{"compound": "(100) orthorhombic SnAg₂S₂Se surface", "space_group": "Cmc2₁", "system": "12.2 Å thick film", "method": "GGA-PBEsol", "surface energy σ [J/m^2]": 0.19}
{"compound": "(010) orthorhombic V₂NbC surface", "space_group": "Cmcm", "system": "4.4 Å thick film", "method": "vdW-DF3-opt1", "remark": "doubtful: it includes the strain energy of another functional's geometry", "surface energy σ [J/m^2]": 3.08}
{"compound": "(100) tetragonal Bi₂Mn₂Ba surface", "space_group": "I4/mmm", "system": "9.1 Å thick film", "method": "r²SCAN", "remark": "not the ground state; doubtful: it includes the strain energy of another functional's geometry", "surface energy σ [J/m^2]": 0.69}
{"compound": "Ta3Mo", "space_group": "Pmma", "system": "(100) surface, 11.5 Å film", "method": "r²SCAN", "surface energy σ [J/m^2]": 2.71}
{"compound": "(110) cubic CuPd₂Mg surface", "space_group": "Fm3̄m", "system": "6.4 Å thick film", "method": "r²SCAN+SOC", "remark": "doubtful: it includes the strain energy of another functional's geometry", "surface energy σ [J/m^2]": 1.43}
{"compound": "Y2CuTe", "space_group": "Cmcm", "system": "(010) surface, 11.2 Å film", "method": "HSE", "remark": "doubtful: it includes the strain energy of another functional's geometry", "surface energy σ [J/m^2]": 0.24}
{"compound": "(110) tetragonal Zn₃Ca₂Sr surface", "space_group": "P4/mmm", "system": "5.2 Å thick film", "method": "vdW-DF3-opt2", "remark": "doubtful: it includes the strain energy of another functional's geometry", "surface energy σ [J/m^2]": 0.69}
{"compound": "(001) monoclinic InCsBr₂ surface", "space_group": "C2/c", "system": "10.0 Å thick film", "method": "GGA-PBEsol", "surface energy σ [J/m^2]": 0.07}